Simulation summary

Crystal	Symmetry	Theory	Result
AuAg$_{2}$SbTe$_{4}$	I$\bar{4}$2m, tetragonal	r2SCAN meta-GGA	density 6.613 g/cm3; average nearest-neighbor distance ⟨d$_{NN}$⟩ 2.754 Å; lattice parameter a 6.404 Å; c 12.80 Å; average nearest-neighbor distance at the 4-coordinate Au site 2.736 Å
HfAuCu	P4/nmm	r2SCAN meta-GGA	density 14.50 g/cm3; average nearest-neighbor distance ⟨d$_{NN}$⟩ 2.696 Å; lattice parameter a 3.437 Å; c 8.508 Å; average nearest-neighbor distance at the 10-coordinate Au site 2.873 Å
TaLaSrBaO$_{6}$	R3, rhombohedral	r2SCAN meta-GGA	density 6.757 g/cm3; average nearest-neighbor distance ⟨d$_{NN}$⟩ 2.158 Å; lattice parameter a 6.115 Å; c 14.59 Å; average distance from Ba to its 3 nearest neighbors 2.652 Å; average distance from Sr to its 3 nearest neighbors 2.559 Å
PtZr$_{2}$S$_{4}$Se$_{2}$	C2/m, monoclinic	r²SCAN+D3(BJ)	density 5.454 g/cm3; average nearest-neighbor distance ⟨d$_{NN}$⟩ 2.499 Å; lattice parameter a 12.92 Å; b lattice parameter 3.691 Å; c 8.953 Å; lattice parameter β (conventional cell) 108.9 degrees